We ran DFT-PBEsol on wolframite indium orthotantalate (uniaxial [100] strain of -2%) and found that its longest In bond length in the first coordination shell is 2.220 Å and its average transverse strain is 0.793 %.
When ordered In₀.₅Al₀.₅P₀.₂₅As₀.₇₅ (space group No. 35) ((001) plane strained biaxially by -3%) is calculated with hybrid DFT (HSE06), the longest In bond length in the first coordination shell is 2.592 Å and the lattice strain perpendicular to the (001) planes is 3.007 %.
We ran DFT (r2SCAN) on Ni2CuIn5 (space group Imm2) and found that its longest In bond length in the first coordination shell is 3.312 Å.
When Cu2In2Te3S (space group C2) (+2.4% uniaxial strain along [001]) is calculated with hybrid DFT (HSE06), the longest In bond length in the first coordination shell is 2.819 Å and the average transverse strain is -0.917 %.
When indium monoantimonide (InSb) (space group No. 63) ((100) plane strained biaxially by -1%) is calculated with DFT (r2SCAN), the longest In bond length in the first coordination shell is 3.891 Å and the lattice strain perpendicular to the (100) planes is 0.394 %.
We ran DFT (r2SCAN) on ordered In₀.₅Ga₀.₅Al₅N₅As (space group No. 1) (uniaxial [100] strain of +3%) and found that its longest In bond length in the first coordination shell is 2.238 Å and its average transverse strain is -0.781 %.
When ordered Al₀.₂₅In₀.₇₅Br₃ (space group No. 5) ((100) plane strained biaxially by +1.6%) is calculated with HSE06+D3, the longest In bond length in the first coordination shell is 2.705 Å and the lattice strain perpendicular to the (100) planes is -0.741 %.
We ran DFT-PBEsol on ordered In₀.₅Al₀.₅P₀.₅As₀.₅ (space group No. 25) (uniaxial [001] strain of -1.5%) and found that its longest In bond length in the first coordination shell is 2.596 Å and its average transverse strain is 0.525 %.
We ran DFT-PBEsol on In₈Ge₃ (space group No. 12) ((001) plane strained biaxially by +2.4%) and found that its longest In bond length in the first coordination shell is 3.520 Å.
When In₃Pt₇ (space group No. 12) (uniaxial [010] strain of +0.8%) is calculated with DFT (r2SCAN), the longest In bond length in the first coordination shell is 3.128 Å and the average transverse strain is -0.319 %.
When Al₃In₃As₄P₂ (space group No. 8) (at p = 1.5 GPa) is calculated with DFT (r2SCAN), the longest In bond length in the first coordination shell is 2.655 Å and the volume change is -2.028 %.
When In₄Al₈Fe₉ (space group No. 1) is calculated with DFT-PBEsol, the longest In bond length in the first coordination shell is 3.335 Å.
When InK₄BrCl₄ (space group No. 8) ((001) plane strained biaxially by +2.4%) is calculated with DFT (r2SCAN), the longest In bond length in the first coordination shell is 3.276 Å and the lattice strain perpendicular to the (001) planes is -1.737 %.
When InIr₂B (space group No. 63) (uniaxial [010] strain of +1%) is calculated with DFT (r2SCAN), the longest In bond length in the first coordination shell is 2.961 Å and the average transverse strain is -0.282 %.
When BiIn₂IrO₈ (space group No. 65) ((001) plane strained biaxially by +1.6%) is calculated with DFT (r2SCAN), the longest In bond length in the first coordination shell is 2.227 Å and the lattice strain perpendicular to the (001) planes is -0.981 %.
We ran hybrid DFT (HSE06) on ordered In₀.₂₅Al₀.₇₅P₀.₂₅As₀.₇₅ (space group No. 25) and found that its longest In bond length in the first coordination shell is 2.600 Å.
When InAl₂As₃ (space group No. 36) (uniaxial [001] strain of +1.5%) is calculated with hybrid DFT (HSE06), the longest In bond length in the first coordination shell is 2.657 Å and the average transverse strain is -0.286 %.
When SnInPd₃Ni₃ (space group No. 6) ((010) plane strained biaxially by -1%) is calculated with DFT (r2SCAN), the longest In bond length in the first coordination shell is 2.801 Å and the lattice strain perpendicular to the (010) planes is 0.858 %.
When InRuMg (space group No. 38) ((001) plane strained biaxially by -1.2%) is calculated with DFT (r2SCAN), the longest In bond length in the first coordination shell is 3.539 Å and the lattice strain perpendicular to the (001) planes is 0.872 %.
When InSeCl7 (space group P1) (at 2 GPa) is calculated with HSE06+D3, the longest In bond length in the first coordination shell is 2.384 Å and the volume change is -14.18 %.
When In₅N₂Sb₃ (space group No. 44) (at p = 3 GPa) is calculated with DFT (r2SCAN), the longest In bond length in the first coordination shell is 3.358 Å and the volume change is -4.441 %.
When SnGaInPt₃La₃ (space group No. 6) ((100) plane strained biaxially by -4.5%) is calculated with DFT (r2SCAN), the longest In bond length in the first coordination shell is 3.406 Å and the lattice strain perpendicular to the (100) planes is 5.448 %.
When In₂Au₃Ag₃ (space group No. 5) ((001) plane strained biaxially by +2%) is calculated with DFT (r2SCAN), the longest In bond length in the first coordination shell is 3.057 Å and the lattice strain perpendicular to the (001) planes is -2.834 %.
We ran DFT (r2SCAN) on ordered InTe₀.₅S₀.₅ (space group No. 46) ((001) plane strained biaxially by +1.2%) and found that its longest In bond length in the first coordination shell is 4.266 Å and its lattice strain perpendicular to the (001) planes is -0.974 %.
When In2ZnN (space group Cmcm) (+3% uniaxial strain along [100]) is calculated with DFT (r2SCAN), the longest In bond length in the first coordination shell is 2.715 Å and the average transverse strain is -0.612 %.
When In2Se (space group Fmm2) (at 4.5 GPa) is calculated with DFT-PBEsol, the longest In bond length in the first coordination shell is 3.077 Å and the volume change is -14.47 %.
We ran DFT (r2SCAN) on ordered In₂Se₀.₅S₀.₅ (space group No. 38) ((001) plane strained biaxially by +1.5%) and found that its longest In bond length in the first coordination shell is 3.194 Å and its lattice strain perpendicular to the (001) planes is -1.020 %.
We ran DFT-PBEsol on In₃AsSb₂ (space group No. 8) (uniaxial [010] strain of +0.8%) and found that its longest In bond length in the first coordination shell is 3.721 Å.
When In₂IrBa (space group No. 63) ((001) plane strained biaxially by -1%) is calculated with DFT (r2SCAN), the longest In bond length in the first coordination shell is 3.173 Å.
We ran DFT (r2SCAN) on In₅BAs₆ (space group No. 6) ((001) plane strained biaxially by +2%) and found that its longest In bond length in the first coordination shell is 2.807 Å and its lattice strain perpendicular to the (001) planes is -1.078 %.
We ran DFT (r2SCAN) on In₆PAs₅ (space group No. 21) ((100) plane strained biaxially by +2%) and found that its longest In bond length in the first coordination shell is 2.661 Å and its lattice strain perpendicular to the (100) planes is -2.197 %.
When In3Ga2AlP6 (space group Pm) (at 6 GPa) is calculated with DFT (r2SCAN), the longest In bond length in the first coordination shell is 2.513 Å and the volume change is -6.447 %.